[r²SCAN] V₂CAs MAX phase: net magnetization = 0.00 μ_B/atom
[HSE06] ordered Sr₀.₅Ca₀.₅O₂ (C2, no. 5): computed energy gap = 5.08 eV
[HSEsol] Mg₂₄Zn₇SnTe₃₂ (P4̄3m, no. 215): formation energy = -0.87 eV per atom
[r2SCAN+rVV10] KAgZrS₃ (Cmcm, no. 63), Va_S×, under sulfur-rich conditions: energy of formation = 1.74 eV
[r²SCAN] Mg₂IrAl (P6₃/mmc, no. 194): formation energy = -0.57 eV per atom
[r²SCAN] Sc₂Ni₅B₄(001) surface (C2/m, no. 12), nonmagnetic calculation (remark: perhaps lowered by a distortion): specific surface energy = 1.78 J m⁻²
[the study of doping limits (r2SCAN+rVV10, against HSE06's band edges)] Ag₂HgSiSeS₃ (Cm, no. 8): n-type pinning energy below the CBM = 0.49 eV, VBM-referenced Fermi energy at the hole-doping limit = 0.20 eV
[r²SCAN] BaLaMgRuO₆(110) surface (I4̄, no. 82) (remark: may be polar): specific surface energy = 1.30 J m⁻²
[r²SCAN] Gd7MnSc8O16 (R-3m): density = 5.39 g/cc, energy above the lowest-energy combination of other phases = 236 meV atom⁻¹, cohesive energy of the solid = 6.37 eV per atom, density of states at the Fermi energy = 0.15 per eV per atom
[r²SCAN] Th₂C₂Te (C2/c, no. 15): density = 9.33 g/cc, energy above the lowest-energy combination of other phases = -110 meV atom⁻¹, cohesive energy of the solid = 6.79 eV per atom, density of states at the Fermi energy = 0.24 per eV per atom
[r²SCAN] Zn3Al2Te6 (R3): density = 5.04 g/cc, energy above the lowest-energy combination of other phases = 18 meV atom⁻¹, cohesive energy of the solid = 2.85 eV per atom
[GGA-PBEsol] ordered TiGe₁.₅Si₀.₅ (Pmma, no. 51), isolated Zn impurity: ΔH_sol(Zn on Si site) = -0.35 eV, Si-site substitutional solution enthalpy of Zn at solute saturation = -0.35 eV, ΔV per Zn-for-Si substitution = -0.3 Å3